{"formula": "CO₂ (carbon dioxide)", "sg": "P3₁21", "case": "(0001)-oriented surface, film 4.6 angstroms in thickness", "xc": "PBE0@PBE", "EA [eV]": 2.55}
{"formula": "Li₂ReCl₆ (lithium rhenium chloride)", "sg": "R-3", "case": "nanosheet, 1 ML", "xc": "PBE+D3(BJ)", "cleaving energy [J m-2]": 0.21}